First-principles data

| Compound | System | Method | Remark | Result |
|---|---|---|---|---|
| (0001) surface of β-Si<sub>3</sub>N<sub>4</sub> with NH<sub>2</sub> and NH coverages of 6.0 and 6.0 nm⁻² | N atom (in a molecule with no bond to the surface; bonded to 2 C and Hf; accepting an H bond from N; one of 4 alike) of intact adsorbed Hf(NMe2)4, coverage 0.67 per nm² | r2SCAN on r2SCAN+rVV10 geometries | - | N Bader charge (ground state) -1.30 e; Q<sub>Bader</sub> of N (final state, incl. core-hole charge) -1.20 e; adsorbate Bader electron gain in the core-hole state (overstates charge transfer) 0.07; spread of the N 1s initial-state shifts across like atoms (highest minus lowest) 0.40 eV |
| w-AlN | V<sub>N</sub>-Sc<sub>Al</sub> associate, charge +1, atom: N with 3 Al at 1.87 to 1.88 Å and 1 Sc at 2.02 Å, 2.0 Å from the defect | r2SCAN meta-GGA | leaves out electrons in basins with no nucleus | net Bader charge on N in the ground state -2.23 e; Δq<sub>Bader</sub>(N) relative to the pristine bulk 0.17 e |